DFT results

Calculations on one Ar atom in hydrogenated amorphous silicon carbonitride (a-SiCN:H, 21 at.% H, Si₄₆N₃₂C₂₆H₂₈ cell) (at one cell's lowest site, centred 2.54 Å from the nearest atom of the undisturbed glass, closest contact Ar to H 2.57 Å, at rest) with r2SCAN+rVV10 (remark: the glass is a bond-switching model) yield a highest harmonic normal-mode frequency of the gas species with the glass network fixed of 80 cm⁻¹, a guest harm. vib. freq. (2nd highest, glass fixed) of 60 cm⁻¹ and a harmonic vibrational frequency of the guest's 3rd highest mode with the glass atoms frozen of 30 cm⁻¹.
Calculations on one H2O molecule in hydrogenated amorphous silicon carbonitride (SiCN:H) with 39% H (modelled as Si36N22C28H54) (at one cell's bottleneck, centred 1.94 Å from the nearest atom of the undisturbed glass, closest contact H to H 1.90 Å, at the transition state) with r2SCAN+rVV10 (remark: the glass is a bond-switching model; for the intact gas, which may also react with the glass) yield a 7th highest guest harmonic frequency in the frozen-host approximation of 200 cm⁻¹ and a 8th highest guest harmonic frequency in the frozen-host approximation of 170 cm⁻¹.
Calculations on one H2O molecule in phosphosilicate glass with one P to eight Si (modelled as Si32P4O74) (at one cell's bottleneck, in a ring of 8 Si and 8 O atoms, centred 1.46 Å from the nearest atom of the undisturbed glass, closest contact H to O 1.56 Å, at the transition state) with r2SCAN+rVV10 (remark: the glass is a bond-switching model; a lower path may be missing) yield a 7th highest guest harmonic frequency in the frozen-host approximation of 520 cm⁻¹ and a 8th highest guest harmonic frequency in the frozen-host approximation of 390 cm⁻¹.
With r2SCAN+rVV10, we obtain for one H2 molecule in amorphous SiO₂ network (at one cell's lowest site, centred 3.04 Å from the nearest atom of the undisturbed glass, closest contact H to O 2.75 Å, at rest) (remark: a learned potential made the glass) a highest harmonic normal-mode frequency of the gas species with the glass network fixed of 4340 cm⁻¹, a guest harm. vib. freq. (2nd highest, glass fixed) of 310 cm⁻¹, a harmonic vibrational frequency of the guest's 3rd highest mode with the glass atoms frozen of 240 cm⁻¹, a 4th highest guest harmonic frequency in the frozen-host approximation of 220 cm⁻¹ and a 5th highest guest harmonic frequency in the frozen-host approximation of 120 cm⁻¹.
Calculations on one NH3 molecule in OSG (SiCOH) with a Si-CH₂-Si to Si-O-Si ratio of 1:3 (Si₃₂C₁₆O₄₈H₃₂ cell) (at one cell's lowest site, centred 2.22 Å from the nearest atom of the undisturbed glass, closest contact H to H 2.28 Å, at rest) with r2SCAN+rVV10 (remark: the glass is a bond-switching model) yield a highest harmonic normal-mode frequency of the gas species with the glass network fixed of 3550 cm⁻¹, a guest harm. vib. freq. (2nd highest, glass fixed) of 3530 cm⁻¹, a harmonic vibrational frequency of the guest's 3rd highest mode with the glass atoms frozen of 3420 cm⁻¹, a 4th highest guest harmonic frequency in the frozen-host approximation of 1650 cm⁻¹, a 5th highest guest harmonic frequency in the frozen-host approximation of 1640 cm⁻¹ and a 6th highest guest harmonic frequency in the frozen-host approximation of 1120 cm⁻¹.
With r2SCAN+rVV10, we obtain for one Ar atom in a-SiOC (9 at.% C, H-free, Si₄₂C₁₀O₆₄ supercell) (at one cell's lowest site, centred 3.33 Å from the nearest atom of the undisturbed glass, closest contact Ar to O 3.33 Å, at rest) (remark: the glass is a bond-switching model) a highest harmonic normal-mode frequency of the gas species with the glass network fixed of 70 cm⁻¹, a guest harm. vib. freq. (2nd highest, glass fixed) of 40 cm⁻¹ and a harmonic vibrational frequency of the guest's 3rd highest mode with the glass atoms frozen of 30 cm⁻¹.
With r2SCAN+rVV10, we obtain for one CO2 molecule in amorphous hydrogenated silicon nitride (SiN:H) with 20 atomic percent hydrogen (simulation cell Si₄₄N₆₂H₂₆) (at one cell's lowest site, centred 1.85 Å from the nearest atom of the undisturbed glass, closest contact O to H 2.11 Å, at rest) (remark: the glass is a bond-switching model; for the intact gas, which may also react with the glass) a 7th highest guest harmonic frequency in the frozen-host approximation of 170 cm⁻¹, a 8th highest guest harmonic frequency in the frozen-host approximation of 130 cm⁻¹ and a 9th highest guest harmonic frequency in the frozen-host approximation of 120 cm⁻¹.
With r2SCAN+rVV10, we obtain for one Xe atom in amorphous Si₄O₅N₂ network (at one cell's bottleneck, in a ring of 9 Si, 2 N and 7 O atoms, centred 1.84 Å from the nearest atom of the undisturbed glass, closest contact Xe to O 2.61 Å, at the transition state) (remark: a learned potential made the glass) a highest harmonic normal-mode frequency of the gas species with the glass network fixed of 200 cm⁻¹ and a guest harm. vib. freq. (2nd highest, glass fixed) of 150 cm⁻¹.
With r2SCAN+rVV10, we obtain for one Ar atom in hydrogenated a-Si containing 10 atomic percent hydrogen (represented by H₁₂Si₁₀₈) (at one cell's lowest site, centred 2.31 Å from the nearest atom of the undisturbed glass, closest contact Ar to H 2.47 Å, at rest) (remark: a learned potential made the glass) a highest harmonic normal-mode frequency of the gas species with the glass network fixed of 150 cm⁻¹, a guest harm. vib. freq. (2nd highest, glass fixed) of 90 cm⁻¹ and a harmonic vibrational frequency of the guest's 3rd highest mode with the glass atoms frozen of 40 cm⁻¹.